Compound; Symmetry; Case; Functional; Remark; Result
W₂ZrTaC₄; P2/m; -; HSE06 hybrid DFT; -; electronic density of states near the Fermi level (within about 0.2 eV) 0.264 states/eV per atom
Nb5Te2; I4/mmm; +1% biaxial strain in the (001) plane; rev-vdW-DF2; -; "electronic density of states near the Fermi level (within about 0.2 eV) 0.869 states/eV per atom; average in-plane normal stress (+ tensile, − compressive) 2.354 GPa"
Hf₂NbSe₂Te₄; P3m1; -; optPBE-vdW; -; electronic density of states near the Fermi level (within about 0.2 eV) 0.632 states/eV per atom
Li2PbSi; F-43m; -; DFT (PBEsol); -; "electronic density of states near the Fermi level (within about 0.2 eV) 0.350 states/eV per atom; mean magnitude of the group velocity on the Fermi surface 5.966 10⁵ m/s"
AuBa; Pm-3m; -; BEEF-vdW; -; "electronic density of states near the Fermi level (within about 0.2 eV) 0.903 states/eV per atom; mean magnitude of the group velocity on the Fermi surface 5.679 10⁵ m/s; arithmetic mean of the Voigt and Reuss shear moduli 13.79 GPa; Young's modulus E in the Hill approximation 35.95 GPa; relative energy vs. the Pnma polymorph 13.41 meV atom⁻¹; Poisson's ratio (Voigt–Reuss–Hill average) 0.303"
NiZrGeAs; P4/nmm; at 2 GPa; DFT-LDA; doubtful: the average over energy may be far from the value at the Fermi level itself, and can even change the other way; electronic density of states near the Fermi level (within about 0.2 eV) 0.800 states/eV per atom
Mo₃Ti₄Nb₂; P-3m1; -; DFT (PBEsol); -; electronic density of states near the Fermi level (within about 0.2 eV) 1.515 states/eV per atom
GaCuPdBa; R3m; -; HSE06 hybrid DFT; -; "electronic density of states near the Fermi level (within about 0.2 eV) 0.490 states/eV per atom; arithmetic mean of the Voigt and Reuss shear moduli 18.57 GPa; Young's modulus E in the Hill approximation 49.83 GPa; stiffness matrix element C11 106.6 GPa; stiffness matrix element C12 52.76 GPa; stiffness matrix element C13 23.36 GPa"
ZnFe₂Si; P4/mmm; under uniaxial strain of +4.5% in the [001] direction, other dimensions fixed; TPSS; -; "electronic density of states near the Fermi level (within about 0.2 eV) 0.989 states/eV per atom; mean magnitude of the group velocity on the Fermi surface 2.750 10⁵ m/s; spin polarization near the Fermi level -52.26 %; maximum local spin moment 1.091 μB"
CoNiW2P4; P-3m1; at 4.5 GPa; r2SCAN meta-GGA; -; electronic density of states near the Fermi level (within about 0.2 eV) 0.301 states/eV per atom
PtCo₂Nb; Fm-3m; -; AM05+SOC; -; "electronic density of states near the Fermi level (within about 0.2 eV) 1.523 states/eV per atom; maximum local spin moment 0.565 μB; maximum absolute m_orb over all atomic sites 0.030 μB"
Fe₅Ge; P-3m1; -; DFT (PBEsol); -; "electronic density of states near the Fermi level (within about 0.2 eV) 0.831 states/eV per atom; spin polarization near the Fermi level -19.31 %; maximum local spin moment 2.384 μB"
Pd2Te; P63/mmc; -; N12-SX; -; electronic density of states near the Fermi level (within about 0.2 eV) 0.473 states/eV per atom
IrRhBaSi₂; I-4m2; -; HSE06 hybrid DFT; -; electronic density of states near the Fermi level (within about 0.2 eV) 0.170 states/eV per atom
Sc₄AsSe₃; Cmmm; -1.5% axial strain in the [010] direction; HLE17; -; electronic density of states near the Fermi level (within about 0.2 eV) 0.627 states/eV per atom
W₂TaN₃; R32; -; TM; -; electronic density of states near the Fermi level (within about 0.2 eV) 0.468 states/eV per atom
PtNb; P4/nmm; in the NbCu lattice; DFT-LDA; -; electronic density of states near the Fermi level (within about 0.2 eV) 0.629 states/eV per atom
CuIr₅; P4/mmm; in the Ni₅Cu lattice; EV93; -; electronic density of states near the Fermi level (within about 0.2 eV) 0.632 states/eV per atom
Pd4Cu5; C2/m; -; r2SCAN meta-GGA; -; electronic density of states near the Fermi level (within about 0.2 eV) 0.356 states/eV per atom
Hf3Zr3PtSb2; P-62m; -; TPSS; -; electronic density of states near the Fermi level (within about 0.2 eV) 0.611 states/eV per atom
CdCoRuV; P4mm; -; DFT-LDA; -; electronic density of states near the Fermi level (within about 0.2 eV) 0.542 states/eV per atom
FeIr4Cd3; P4/mmm; -; r2SCAN+SOC; -; "electronic density of states near the Fermi level (within about 0.2 eV) 0.672 states/eV per atom; maximum local spin moment 3.408 μB; maximum absolute m_orb over all atomic sites 0.101 μB"
AgPt₅; P-62m; -; optB88-vdW; -; electronic density of states near the Fermi level (within about 0.2 eV) 1.694 states/eV per atom
Ag₂Pd₅Sb; I4/mmm; -; DFT (PBEsol); -; electronic density of states near the Fermi level (within about 0.2 eV) 0.452 states/eV per atom